Calculated properties

Task: estimate the DFT-PBEsol result for orthorhombic YCoFeSiGe (space group Pmn2₁, #31) (superlattice period 2 + 2).
Answer: enthalpy of formation -0.73 eV per atom